According to DFT-HSE06, InAlW2S8 in C2/m (C2/m-ordered, unlike-pair fraction 0%) has a total-energy difference E − E(ordered Cm) of 10.80 meV per atom.
At the optPBE-vdW level, Cu2ZnGeSTe3 in Aem2 (remark: doubtful: it includes the strain energy of another functional's geometry) shows a total-energy difference E − E(ordered Cm) of 19.14 meV per atom.
At the SOGGA11 level, Al5Ir2NiCo2 in P1 (P1-type ordering) (remark: doubtful: it includes the strain energy of another functional's geometry) shows a total-energy difference E − E(ordered Cm) of 2.614 meV per atom.
According to HSE06+D3, ordered SiS1.5Se0.5 in P-1 (P-1-ordered, unlike-pair fraction 0%) has a total-energy difference E − E(ordered Cm) of -1.436 meV per atom.
At the PBEsol+D3(BJ) level, In2AsP in Pmn21 (remark: doubtful: it includes the strain energy of another functional's geometry) shows a total-energy difference E − E(ordered Cm) of -0.958 meV per atom.
At the SCAN+rVV10 level, VSrSbO6 in P-1 (P-1-ordered, unlike-pair fraction 33%) (remark: doubtful: it includes the strain energy of another functional's geometry) shows a total-energy difference E − E(ordered Cm) of -43.69 meV per atom.
According to GFN1-xTB (tight binding), Bi6Se4S2Te3 in C2/m has a total-energy difference E − E(ordered Cm) of 0.598 meV per atom.
At the mBEEF level, BaAg2SiS3Se in Cmm2 (remark: doubtful: it includes the strain energy of another functional's geometry) shows a total-energy difference E − E(ordered Cm) of 1.565 meV per atom.
At the DFT-r2SCAN level, SnCdAg2SSe3 in Aem2 shows a total-energy difference E − E(ordered Cm) of 41.97 meV per atom.
At the DFT-PBEsol level, CdAg2SiS3Te in P1 shows a total-energy difference E − E(ordered Cm) of -3.266 meV per atom.
According to DFT (LDA), AlAgSeSO8 in C2/m (C2/m-ordered, unlike-pair fraction 100%) (remark: doubtful: it includes the strain energy of another functional's geometry) has a total-energy difference E − E(ordered Cm) of -4.097 meV per atom.
At the DFT-HSE06 level, LiCu2TaSeS3 in C2 shows a total-energy difference E − E(ordered Cm) of 1.185 meV per atom.
According to DFT-r2SCAN, SnCdCu2SeTe3 in Ama2 has a total-energy difference E − E(ordered Cm) of 6.257 meV per atom.
At the HSEsol+SOC level, In2Au3Pd2Ni2 in P-1 (P-1-ordered, unlike-pair fraction 57%) (remark: doubtful: it includes the strain energy of another functional's geometry) shows a total-energy difference E − E(ordered Cm) of -8.132 meV per atom.
According to DFT-r2SCAN, Y2SrBaO5 in P-1 (P-1-ordered, unlike-pair fraction 0%) has a total-energy difference E − E(ordered Cm) of -3.825 meV per atom.
According to r2SCAN+SOC, Pt2WMoNbSi6 in P1 (P1-ordered, unlike-pair fraction 0%) (remark: doubtful: it includes the strain energy of another functional's geometry) has a total-energy difference E − E(ordered Cm) of -2.021 meV per atom.